{"compound": "(11-20) ZnSiN2 surface", "space_group": "R3m, no. 160", "system": "6.1 Å slab", "method": "optB88-vdW", "theoretical smallest valence-to-conduction band gap at the same k-point [eV]": 1.543}
{"compound": "HgTe", "space_group": "I-4m2", "system": "(100) surface, 5.9 Å film", "method": "LDA", "remark": "doubtful: it includes the strain energy of another functional's geometry", "surface energy [J/m^2]": 0.26}
{"compound": "ordered AlP0.5Sb0.5", "space_group": "R3m, no. 160", "system": "neutral missing aluminum atom (next to 1 P and 3 Sb), 28-atom supercell, referenced to the pure elements", "method": "vdW-DF-cx", "remark": "doubtful: it includes the strain energy of another functional's geometry", "ΔE_f [eV]": 1.91}
{"compound": "ordered W0.5Mo0.5STe", "space_group": "Cm, no. 8", "system": "atomically thin sheet, layer number N = 1", "method": "rev-vdW-DF2", "EA [eV]": 3.94}